- TiTaMo [I4mm], (103) surface: DFT (r2SCAN) surface energy 2.42 J/m2
- Ca3YTe4 [Cmmm]: r2SCAN+rVV10 density 4.84 g/cm³, energy above competing phases 21 meV/atom, cohesive energy 4.44 eV/atom, states at Fermi level 0.28 per eV per atom
- Ag2CuSbTe4 [I-42m]: r2SCAN+rVV10 shear modulus 12 GPa, Young's modulus 33 GPa
- (1 0 0) cubic Ti2C surface [Fd-3m]: RPBE adsorption energy of Cl by RPBE -2.488 eV
- (10-11) trigonal CaSiTeO6 surface [P312]: DFT (r2SCAN) (remark: may be polar) surface energy 1.21 J/m2
- orthorhombic K2SnO3 [Pnma]: hybrid DFT (HSE06) calculated least direct gap 3.95 eV, calculated band gap with spin-orbit coupling 3.96 eV, density 3.84 g/cm³, energy above competing phases -21 meV/atom; vs measured: density = 3.83 g/cm³ (X-ray density, X-ray diffraction)
- (0 1 1) orthorhombic NiIrGe2 surface [Pmn2_1], NSP calculation: DFT (r2SCAN) surface energy 1.72 J/m2
- (12-32) rhombohedral Ba7CaMn4Fe4O24 surface [R3m]: DFT (r2SCAN) surface energy 0.74 J/m2
- cubic Ti8C7N [Fm-3m]: DFT (r2SCAN) density 4.97 g/cm³, energy above competing phases -4 meV/atom, cohesive energy 7.10 eV/atom, states at Fermi level 0.16 per eV per atom
- Cu16MgZn7Ge8S32 [P-42m], (212) surface: DFT (r2SCAN) (remark: may be polar) surface energy 0.61 J/m2
- (11-26) rhombohedral Pb3(AsO4)2 surface [R-3m]: DFT (r2SCAN) (remark: perhaps lowered by a distortion) surface energy 0.37 J/m2
- alpha-As2Te3: r2SCAN+rVV10 density 6.04 g/cm³, energy above competing phases -7 meV/atom, cohesive energy 2.73 eV/atom; vs measured: density = 6 g/cm³ (300 K), cohesive energy = 2.64 eV per atom (heats of formation)